Calculated properties

Crystal; Symmetry; System; Functional; DOS within ~0.4 eV of E_F [states/eV per atom]
calcium nickel silicide CaNi3Si2; P6/mmm; zinc dopant on a silicon site (Zn_Si), substituted fraction x = 1/12; r2SCAN meta-GGA; 0.521